## tetragonal Br5RbSn2(102) slab in I4/mcm, No. 140, terminated by Sn over Br, from the bulk band edges
HSE06 results
E_vac − E_VBM: 6.32 eV

## w-aluminum nitride, titanium on the aluminum site next to interstitial hydrogen
HSE06 results
association energy for (Ti(Al)–H(i)) (q = +2) formed from Ti(Al) (q = +1) + H(i) (q = +1) (positive if bound): -0.59 eV
association energy for (Ti(Al)–H(i)) (q = 0) formed from Ti(Al) (q = +1) + H(i) (q = -1) (positive if bound): 1.33 eV
association energy for (Ti(Al)–H(i)) (q = -1) formed from Ti(Al) (q = 0) + H(i) (q = -1) (positive if bound): 0.72 eV
association energy for (Ti(Al)–H(i)) (q = -2) formed from Ti(Al) (q = -1) + H(i) (q = -1) (positive if bound): 0.09 eV

## monoclinic C2NZr8(001) slab in C2/m, No. 12, terminated by Zr4C over N
r²SCAN results
isotropic part of the surface stress tensor (positive for tension): 1.7 N/m

## inverse spinel magnesium orthostannate in Imma, No. 74, aluminum on the magnesium site, 4c site (0.25, 0.25, 0.25), most favorable growth conditions for this defect
r2SCAN with HSE06 band edges results
formation energy ΔEf with the Fermi level at the center of the bandgap: -0.64 eV

## LaNiCuSi2 in P4/nmm, (100) surface, ending in LaNiCuSi2 over LaNiCuSi2
r²SCAN results
E_vac − EF: 3.84 eV

## orthorhombic AlGa2N3 in Imm2, No. 44, nitrogen antisite on the aluminum site
DD-RSH-CAM results
(2+/+) CTL above the VBM: 1.48 eV
(2+/+) CTL below the CBM: 2.85 eV
(+/0) CTL above the VBM: 2.68 eV
(+/0) CTL below the CBM: 1.64 eV
(0/-) CTL above the VBM: 2.78 eV
(0/-) CTL below the CBM: 1.54 eV

## cubic ordered ZnSe0.875S0.125 in F-43m, No. 216, nitrogen on the selenium site, Wyckoff 4a (0, 0, 0), at the chemical potential limit that most favors the defect
r2SCAN with HSE06 band edges results
formation energy ΔEf with the Fermi level at the center of the bandgap: 1.60 eV

## tetragonal ordered Ga0.5Al0.5P(112) slab in P-4m2, No. 115, terminated by GaAlP2 over GaAlP2
r²SCAN results
calculated surface bandgap Eg: 1.48 eV